compound & system & functional & remark & result \\
\hline
CsCl-type CdSc & cell and coordinates from the r²SCAN meta-GGA & PBEsol + Boltzmann transport with a constant mean free path & the same calculation in r2SCAN missed its lab check & low-field Hall coefficient R$_0$ at T = 295 K 1.36 ×10⁻¹⁰ m³/C \\
melt-quenched amorphous InGaZnO$_4$ (quench rate 270 K/ps) & O atom (bonded to 2 In and 2 Ga; 3.18 Å from the defect) at an O vacancy (charge 0; the missing O was bonded to 2 In and 1 Ga; nearest metals Ga at 1.1 Å, In at 2.0 Å, In at 3.0 Å, Zn at 3.2 Å and In at 3.6 Å) & r²SCAN & not checked against measurements; a learned potential made the glass; includes a lasting rearrangement of the glass; with the core hole its sign may differ & initial-state ΔBE(O 1s) vs. the O mean in the defect-free film 0.27 eV; initial-state O 1s core-level binding energy shift relative to the same atom in the defect-free structure -0.18 eV \\